- thermal ALD of Ir on Ir(111) from Ir(CH2CHCHCH2)Cp, then N2H4, doses: 10 Pa for 2 s then 100 Pa for 10 s, with 5 s purges: a mean-field microkinetic model on rev-vdW-DF2 (worse than guessing on published processes) (remark: this model missed its lab check; the model has no sink for the precursor's carbon, so any that stays limits growth; self-limited growth, with solid C favoured) net per-cycle Ir growth at 400 °C 0.25 atoms/nm²
- thermal ALD of IrSi on Si-terminated IrSi(011) (axes b < a < c) from IrCl3, then SiH3Cl, doses: 10 Pa for 2 s then 100 Pa for 10 s, with 5 s purges: a mean-field microkinetic model on r²SCAN+rVV10//rev-vdW-DF2 (worse than guessing on published processes) (remark: this model missed its lab check; growth from the precursor alone may be false; some by-products' volatility is assumed; saturation is unsure, as dense layers rebuild the surface; unlimited, CVD-like growth from an endless supply of gas; the amount may depend on the film's assumed reach) net per-cycle Ir growth at 300 °C 39 atoms/nm², net per-cycle Si growth at 300 °C 48 atoms/nm²